CoPt₂Ni₂ [I4mm, No. 107] by SevenNet-l3i5 (machine-learned potential) → isotropic shear modulus μ (Hill approximation) 73.29 GPa, polycrystalline Young's modulus (Hill) 197.6 GPa, elastic stiffness constant C11 328.6 GPa, elastic stiffness constant C12 130.9 GPa, elastic stiffness constant C13 195.9 GPa, elastic stiffness constant C33 249.5 GPa
Al₂Te₂BrI [Cm, No. 8] by PET-OMat-S+D3(BJ) (machine-learned potential) → isotropic shear modulus μ (Hill approximation) 8.40 GPa, polycrystalline Young's modulus (Hill) 20.90 GPa, Poisson's ratio νH in the Hill approximation 0.245